Compound & System & Theory & Remark & Smallest-magnitude principal value of the ²⁹Si hyperfine tensor [MHz] & ²⁹Si principal hyperfine coupling constant (intermediate in magnitude) [MHz] & Silicon-29 hyperfine interaction along the principal axis of strongest coupling [MHz] \\
\hline
Si & selenium-germanium pair (Se_Si–Ge_Si), charge +1, spin 1/2, about C3v symmetry, nucleus: Si with 4 Si at 2.35 to 2.36 Å, 9.96 Å from the atom with the most spin, mean of 3 alike & HSE06 hybrid DFT & probably depends on the cell's size; the isotropic part lacks core polarization & -12.2 & -12.2 & -13.3 \\